First-principles data

DFT (PBEsol) predicts that a neutral vacancy on the Al sublattice (next to 8 Al, 2 Ti and 2 W) in Ti3WAl8 (Amm2, No. 38) (36-atom cell) has a D(E) averaged from about 0.4 eV below to about 0.4 eV above EF of 0.516 states/eV per atom.

SCAN gives N incorporated on the O sublattice (next to 2 Hf) in HfZrO4 (P-4m2, No. 115) (under -1% of biaxial strain in the (001) plane, 12.5% N) a calculated widest band gap in the vicinity of the Fermi level of 2.968 eV and a calculated HOMO-LUMO gap of 0.000 eV.

DFT (PBE) predicts that a (100) film of MoPt (about 11 Å thick ({0001} on the underlying hexagonal axes)) has a cell parameter a of 2.746 Å, a b of 4.962 Å, a mean nearest-neighbor separation of 2.698 Å and a vertical height h between the lowest and highest atoms of 8.952 Å.

r2SCAN meta-GGA gives Sn substituting for Si in tetragonal WSi2 (I4/mmm) (1 in 18) (remark: doubtful: it includes the strain energy of another functional's geometry) a substitution energy E_sub of 2.33 eV.

r2SCAN meta-GGA predicts that a (11-20) slab of AlBN2 (P3m1, No. 156) (12.8 Å film) has an electron affinity χ of 2.34 eV.

DFT (PBE) gives a (1 1 0) slab of Pb2SeS (P4/mmm, No. 123) (9.2 Å film) a specific surface energy of 0.23 J m⁻².

DFT (PBE) predicts that a (0 1 0) slab of PtPdSe4 (P21/c, No. 14) (8.9 Å film) has an electron affinity χ of 4.44 eV.

DFT (PBEsol) gives a (10-10) slab of TiCrC2 (R-3m, No. 166) (5.1 Å film) (remark: doubtful) a work function of 4.41 eV.

DFT-LDA gives a (110) thin film of TaNi2 (about 11 Å thick) a work function of 5.02 eV.

HSE06@PBE gives a (0 1 0) slab of LaYO3 (C2/m, No. 12) (5.7 Å film) an electron affinity χ of 1.19 eV.

PBE+D3 predicts that a neutral Ga vacancy in CuGaAl (F-43m) (24-atom cell) has a D(E) averaged from about 0.4 eV below to about 0.4 eV above EF of 0.306 states/eV per atom.

r2SCAN meta-GGA predicts that NbGe2 (P6222) has a D(E) averaged from about 0.4 eV below to about 0.4 eV above EF of 0.336 states/eV per atom.

DFT-LDA gives a (1 0 0) slab of Ca2Au2Pb (P4/mbm, No. 127) (7.8 Å film) (remark: doubtful) a D(E) averaged from about 0.2 eV below to about 0.2 eV above EF of 0.574 states/eV per atom.

DFT (PBEsol) predicts that a (0 1 0) slab of Ga3As2Sb (Imm2, No. 44) (18.5 Å film) has a valence band maximum below the vacuum level of 4.54 eV.

DFT (PBE) predicts that a (1 1 0) slab of NaAgO (F-43m, No. 216) (3.9 Å film) has an electron affinity χ of 3.95 eV.

r²SCAN+D3(BJ)-ATM gives a (11-20) slab of Hg2ZnS2Se (P3m1, No. 156) (6.2 Å film) a calculated minimum direct band gap of 1.427 eV.

revTPSS gives P incorporated on the C sublattice in TaNb2CN2 (C2, No. 5) (under +2.4% of biaxial strain in the (100) plane (on the ordered crystal's own axes), 1 in 4) (remark: doubtful: it includes the strain energy of another functional's geometry) a substitution energy E_sub of 0.45 eV.

In the lab, undoped Si3N4 (amorphous) shows a band gap of 5.0 eV (stoichiometric). PBE0 predicts that a neutral N vacancy (site 1 of 2) in beta-Si3N4 (P63/m) (28-atom cell) (remark: doubtful) has a calculated widest band gap in the vicinity of the Fermi level of 1.965 eV, a total spin magnetic moment of the cell of 0.000 μ_B and a maximum local spin moment of 0.000 μ_B.

When the (111) surface of Ni (Fm-3m) is measured, the work function is 5.35 eV (fcc, single crystal, (111) face, photoemission). DFT-LDA gives a (1 1 1) slab of Ni (Fm-3m, No. 225) (9.9 Å film) a work function of 5.52 eV.

DFT (PBE) gives a (1 0 0) slab of pyrolusite (MnO2) (8.9 Å film) (remark: not the ground state) a specific surface energy of 0.84 J m⁻².

DFT (PBE) gives a (1 0 0) slab of Fe3Co2Ni (Cmmm, No. 65) (7.8 Å film) a D(E) averaged from about 0.2 eV below to about 0.2 eV above EF of 0.948 states/eV per atom, a spin polarization ratio near the Fermi energy of -67.98 % and a maximum local spin moment of 2.962 μ_B.

DFT-LDA gives a (10-10) slab of wurtzite BP (5.5 Å film) (remark: doubtful: it includes the strain energy of another functional's geometry) a specific surface energy of 1.70 J m⁻².

PBE0@PBE gives GeSn2S3Se3 (Cm, No. 8) a calculated minimum direct band gap of 1.982 eV.

DFT (PBEsol) predicts that C14 ZrMn2 has a magnetic moment per atom of 0.32 Bohr magnetons per atom.

r2SCAN meta-GGA gives a neutral H interstitial in TiNbAl6 (C2/m, No. 12) (24-atom cell) a D(E) averaged from about 0.4 eV below to about 0.4 eV above EF of 0.243 states/eV per atom.

In the lab, SnS2 (P-3m1) shows an ionisation energy of 6.44 eV (single crystal, 300 K, slight surface contamination, possible band bending, XPS). HSE06@PBE gives a freestanding sheet of 4H-SnS2 (P63mc, No. 186) (2 layers) a valence band maximum below the vacuum level of 7.27 eV.

DFT (PBEsol) predicts that the (010) surface of Pd7Se2 (P21/c) (10.7 Å film) has a D(E) averaged from about 0.2 eV below to about 0.2 eV above EF of 0.605 states/eV per atom.

EAM (force field) predicts that Fe2Ni3 (C2/m, No. 12) has an arithmetic mean of the Voigt and Reuss shear moduli of 112.6 GPa, an E_Hill of 292.2 GPa, a Poisson's ratio from the Hill-averaged bulk and shear moduli of 0.297, a longitudinal wave velocity of the polycrystalline aggregate of 6.581 km/s, a shear sound speed (polycrystalline) of 3.534 km/s and an elastic-constant Debye temperature TD of 534.8 K.

DFT (PBEsol) predicts that NiCuAl (Imm2, No. 44) (remark: doubtful: it includes the strain energy of another functional's geometry) has a formation enthalpy of -0.33 eV atom⁻¹.

DFT (PBE) gives a (11-20) slab of GaAl3N3P (P3m1, No. 156) (8.3 Å film) a valence band maximum below the vacuum level of 4.57 eV.

rSCAN gives a sheet of Ga2TeSe (R3m) (2 layers) (remark: doubtful) an electron affinity χ of 3.75 eV.

SevenNet-0 (machine-learned potential) predicts that spinel MgIn2O4 has a formation enthalpy of -1.91 eV atom⁻¹.